the reaction CHCO* → CH* + CO* on Mo(110)
functional: r²SCAN+rVV10//rev-vdW-DF2
remark: the same calculation in rev-vdW-DF2 missed its lab check
activation energy from the adsorbed reactant: 0.77 eV

freestanding (201)-oriented antipolar Pbca HfO2 thin film with a thickness of 3 cation layers, hkl relative to a 10.0 Å × 5.2 Å × 5.0 Å cell, unpassivated
functional: PBEsol on r²SCAN+rVV10 geometries
remark: not checked against measurements; the film left that phase as it relaxed, and what it became depends on the search
slab energy in excess of the bulk crystal divided by the total area of both surfaces: 1.434 J/m^2
energy difference E − Em (m: bulk monoclinic P21/c phase): 1145.6 meV per cation
abs. face-to-face vacuum-level offset: 0.00 eV

gaseous Ir(O2CH), name: (formato)iridium
functional: binary-encounter-Bethe (BEB) theory on Hartree-Fock orbitals with an ωB97M-V threshold
remark: not checked against measurements; Hartree-Fock's electronic state may differ from DFT's; a ground state's spin is unsure
maximum total electron ionization cross section σ_max: 10.9 Å²
electron impact energy at maximum σ_ion: 84 eV

native oxide of tungsten, modeled as amorphous WO3 with 4.1 OH per nm², reaction [C2H3O2]* + MoO2Cl2 → Cl* + [C2H3O2]MoO2Cl at a full inhibitor layer of acetic acid (bound by AcOH + OH* → C2H3O2* + H2O; 3.4 per nm²), less one molecule per cell,, at a gas pressure of 10 Pa, in a 1.46 nm² simulation cell
functional: transition-state theory on rev-vdW-DF2//r²SCAN+rVV10
remark: not checked against measurements; from a constrained structure, not a true saddle; one patch of a glass that a learned potential made; with estimated vibrations
log k (base 10, k in s⁻¹) for the surface reaction from the adsorbed state at 400 °C: -2.4

cyclo[CH(O)CH2CH2CHCHCH]* + * → cyclo[CCHCH(O)CH2CH2CH]* + H* over Ru(0001)
functional: harmonic transition-state theory on rev-vdW-DF2
remark: this method missed its lab check on barriers
log10 k_fwd (s⁻¹) at 200 °C: 8.7
log10 k_fwd (s⁻¹) at 300 °C: 9.5
log10 k_fwd (s⁻¹) at 400 °C: 10.1
log10 of the reverse rate coefficient in s⁻¹ per surface site at 300 °C, for unit coverages of the reacting species: 8.8

gaseous ZnMeCl, name: chloro(methyl)zinc
functional: ωB97X-D3(BJ)
Zn–C distance: 1.926 Å
Zn–Cl distance: 2.107 Å
angle C-Zn-Cl: 180 deg

gas-phase reaction SeMe(NCO) → SeMe + NCO
functional: a collision-limit estimate on CCSD(T)//PBE0-D3(BJ)
remark: not checked against measurements
upper-limit estimate of log10(k∞ / s⁻¹) at T = 200 °C: -10.1
upper-limit estimate of log10(k∞ / s⁻¹) at T = 300 °C: -5.2
upper-limit estimate of log10(k∞ / s⁻¹) at T = 400 °C: -1.8

polar orthorhombic Hf0.5Zr0.5O2 containing Si on 6.25% of cation sites and uncompensated V_O on 3.12% of O sites, mechanically free, single Hf15Zr15Si2O62 SQS, monodomain, long axis as 1, polarization as 3, sign of P taken from the fluorite reference
functional: HSE06
remark: not checked against measurements; the polar phase is strongly distorted; uncertain, as one strain is very soft
piezoelectric strain coefficient d31: -22.8 pm/V
piezoelectric strain coefficient d32: -0.7 pm/V
piezoelectric strain coefficient d15: -46.2 pm/V
piezoelectric strain coefficient d24: 4.7 pm/V